DFT results

| Formula | Symmetry | Functional | Result |
|---|---|---|---|
| tetragonal InCu2Au2Sb | I4mm, no. 107 | PBEsol | formation energy per atom -0.09 eV atom⁻¹ |
| In5AlP6 | Cm | MACE-MPA-0 (machine-learned potential) | softest optical mode frequency at q = 0 (negative if unstable) 60.14 cm^-1 |